Computed values

Crystal  Space group  System  Method  Bond length F-Si (at the defect) [Å]  Net spin moment [μB]
4H-SiC  P63mc  F on C's site next to a vacancy of Si, 4H polytype, charge -2, C1 but nearly Cs symmetry  r2SCAN  1.629  1